| formula | space group | case | method | remark | isotropic ²⁷Al HFCC [MHz] | b(²⁷Al) = (A∥ − A_iso)/2 [MHz] |
|---|---|---|---|---|---|---|
| wurtzite aluminium nitride | - | Na incorporated on the Al sublattice, charge +2, spin 1, about C3v symmetry, nucleus: Al with 4 N at 1.89 Å, 6.08 Å from the atom with the most spin | PBEsol on HSE06 geometries | the ground state is unsure; may be spin-contaminated; the isotropic part lacks core polarization | -4.21 | -0.12 |
| alpha-Al2O3 | R-3c | Ru on Al's site, charge +2, spin 3/2, about C3 symmetry, nucleus: Al with 6 O at 1.84 to 1.96 Å, 3.33 Å from the atom with the most spin, mean of 3 alike | DD-PBE0 on HSE06 geometries | the isotropic part lacks core polarization | 1.56 | 0.81 |